optB88-vdW predicts that a sheet of Sn₂PtS₄Se₂ (C2/m) (1 ML) has a calculated band gap Eg of 1.49 eV.
LDA predicts that the (110) surface of thortveitite-type In2Ge2O7 (C2/m) (10.6 Å film) (remark: doubtful: it includes the strain energy of another functional's geometry) has a surface energy of 1.23 J m⁻².
LDA predicts that a (001) slab of silicon-I (film thickness: 10.9 Å, termination: H) (remark: doubtful: it includes the strain energy of another functional's geometry) has a surface energy γ relative to the bulk crystal and gas-phase H₂ of 0.335 J m⁻².
PBE gives a (112̄0) slab of GeSiCSn (R3m) (3.8-Å-thick slab) a ⟨dNN⟩ of 2.020 Å, a film thickness (nucleus to nucleus) of 2.942 Å and a minimum distance between any two atoms of 1.798 Å.
HSE06 predicts that a Hᵢ⁰ center in beta-germanium(IV) nitride (P6₃/m) (28-site supercell) (remark: doubtful) has a total spin magnetic moment of the cell of 0.000 μ_B and a largest local magnetic moment (spin contribution) of 0.000 μ_B.
SCAN gives CsKB₆H₆ (F4̄3m) (remark: doubtful) a hole effective mass (harmonic mean over directions) of 4.445 mₑ.
PET-OMat-S (machine-learned potential) predicts that KNa2Cl3 (Immm) has a B0 of 20 GPa.
Stillinger-Weber (force field) gives Cd6S3TeSe2 (P31m) an atomic volume of 27.2 Å3/atom.
HSE06 gives a (010) slab of MgMnS₂ (Cm) (3.6-Å-thick slab) (remark: not the ground state) an electron affinity of 3.19 eV.
SevenNet-l3i5 (machine-learned potential) predicts that Sr₆GaBiO₂ (P4/mmm) has a ΔEf of -1.44 eV atom⁻¹.
RPBE predicts that a (110) slab of GeSiO₄ (I4₁md) (8.6-Å-thick slab) has an ionization potential (IP) of 8.18 eV.
r²SCAN predicts that a (111) slab of CaF2-type cobalt disilicide (18.4-Å-thick slab) (remark: doubtful: it includes the strain energy of another functional's geometry) has a surface energy of 1.67 J m⁻².